Calculated properties

Calculations on MoS3TeW (space group P3m1, #156) (+1.5% shear strain between [1-100] and [0001]) with PET-OMat-S+D3(BJ) (machine-learned potential) yield an E_strained − E_unstrained of 0.224 meV per atom and a shearing stress (τ) of 0.243 GPa.

With GFN1-xTB (tight binding), we obtain for GeSi (space group Cc, #9) (-1% biaxial strain in the (010) plane) an E_strained − E_unstrained of 2.191 meV per atom and a mean in-plane normal stress in the tension-positive convention of -1.525 GPa.

With PET-OMAD-S (machine-learned potential), we obtain for AlSn (space group P-6m2, #187) (-3% uniaxial strain along [0001]) an E_strained − E_unstrained of 7.267 meV per atom and a uniaxial stress (+ tensile, − compressive) of -3.357 GPa.

Calculations on HfO8Si2Zr (space group I-4m2, #119) (-1.2% uniaxial strain along [100]) with GGA-PBEsol yield an E_strained − E_unstrained of 1.919 meV per atom and a uniaxial stress (+ tensile, − compressive) of -4.784 GPa.

Calculations on Hf3O10Zr2 (space group I4/mmm, #139) (+3% biaxial strain in the (001) plane, other dimensions held) with GGA-PBEsol yield an E_strained − E_unstrained of 37.31 meV per atom and a mean in-plane normal stress in the tension-positive convention of 18.01 GPa.

With DFT-LDA, we obtain for tetragonal germanium dioxide (-0.8% uniaxial strain along [100]) an E_strained − E_unstrained of 0.281 meV per atom and a uniaxial stress (+ tensile, − compressive) of -1.284 GPa.

With EAM (force field), we obtain for dhcp Al (space group P63/mmc) (+3% biaxial strain in the (0001) plane, other dimensions held) an E_strained − E_unstrained of 16.53 meV per atom and a mean in-plane normal stress in the tension-positive convention of 4.861 GPa.

With PET-OMAD-S (machine-learned potential), we obtain for Ba3SrMo4O16 (space group P1) (+1.5% biaxial strain in the (010) plane, other dimensions held) an E_strained − E_unstrained of 3.036 meV per atom and a mean in-plane normal stress in the tension-positive convention of 1.985 GPa.

With GGA-PBE, we obtain for KZnLaH6 (space group P3m1) (+1.5% shear strain between [0001] and [1-100]) an E_strained − E_unstrained of 0.268 meV per atom and a shearing stress (τ) of 0.474 GPa.

Calculations on Cd2S3Te3Zn4 (space group Cm, #8) (+1% biaxial strain in the (001) plane) with Stillinger-Weber (force field) yield an E_strained − E_unstrained of 1.673 meV per atom and a mean in-plane normal stress in the tension-positive convention of 1.045 GPa.

Calculations on 3C-SiC (space group F-43m) (+1.5% biaxial strain in the (001) plane) with MACE-MPA-0 (machine-learned potential) yield an E_strained − E_unstrained of 5.119 meV per atom and a mean in-plane normal stress in the tension-positive convention of 5.115 GPa.

With SevenNet-l3i5 (machine-learned potential), we obtain for hexagonal-diamond germanium (space group P6_3/mmc, #194) (+0.75% biaxial strain in the (0001) plane) an E_strained − E_unstrained of 0.822 meV per atom and a mean in-plane normal stress in the tension-positive convention of 0.724 GPa.

Calculations on iodine pentoxide (space group P2_1/c, #14) (+3% biaxial strain in the (010) plane, other dimensions held) with MACE-MPA-0 (machine-learned potential) yield an E_strained − E_unstrained of 4.254 meV per atom and a mean in-plane normal stress in the tension-positive convention of 1.181 GPa.

Calculations on InGaAlSb3 (space group P3m1) (+1.2% uniaxial strain along [11-20]) with GGA-PBE yield an E_strained − E_unstrained of 0.798 meV per atom and a uniaxial stress (+ tensile, − compressive) of 0.700 GPa.

With PET-MAD-S 1.6 (machine-learned potential), we obtain for rock-salt PbSe (space group Fm-3m) (+2% biaxial strain in the (001) plane, other dimensions held) an E_strained − E_unstrained of 8.854 meV per atom and a mean in-plane normal stress in the tension-positive convention of 2.242 GPa.

With r²SCAN, we obtain for a sheet of MoSSe (-1.5% biaxial strain in its plane) an E_strained − E_unstrained of 7.337 meV per atom and an avg. in-plane σ2D (tension > 0) of -2.518 N/m.

With GGA-PBE, we obtain for GeSi4C4Sn (space group R3m) (+0.8% biaxial strain in the (0001) plane) (remark: doubtful) an E_strained − E_unstrained of 1.810 meV per atom.

With PET-MAD-S 1.6 (machine-learned potential), we obtain for PbSeSnTe (space group P4/mmm, #123) (-1% uniaxial strain along [110]) an E_strained − E_unstrained of 1.123 meV per atom and a uniaxial stress (+ tensile, − compressive) of -1.144 GPa.

With CHGNet 0.3.0 (machine-learned potential), we obtain for NaCsGeCl6 (space group F-43m) (-0.8% biaxial strain in the (110) plane) an E_strained − E_unstrained of -0.727 meV per atom and a mean in-plane normal stress in the tension-positive convention of -0.137 GPa.

Calculations on Y2Sc2InN5 (space group R3m) (+1.5% biaxial strain in the (0001) plane, other dimensions held) with PET-OMat-S+D3(BJ) (machine-learned potential) yield an E_strained − E_unstrained of 7.766 meV per atom and a mean in-plane normal stress in the tension-positive convention of 6.259 GPa.

With PET-MAD-S 1.6 (machine-learned potential), we obtain for a freestanding sheet of Se4SnTa (+2% biaxial strain in its plane) an E_strained − E_unstrained of 8.244 meV per atom and an avg. in-plane σ2D (tension > 0) of 1.536 N/m.

Calculations on platinum disulfide (space group P-3m1, #164) (+1% uniaxial strain along [1-100]) with optB88-vdW yield an E_strained − E_unstrained of 0.926 meV per atom and a uniaxial stress (+ tensile, − compressive) of 1.592 GPa.

With GGA-PBEsol, we obtain for chalcopyrite CuAlSe2 (space group I-42d) (+3% biaxial strain in the (001) plane, other dimensions held) an E_strained − E_unstrained of 17.18 meV per atom and a mean in-plane normal stress in the tension-positive convention of 4.098 GPa.

With DFT-LDA, we obtain for In3O6Sc (space group R3, #146) (-2% uniaxial strain along [11-20]) an E_strained − E_unstrained of 3.059 meV per atom and a uniaxial stress (+ tensile, − compressive) of -3.789 GPa.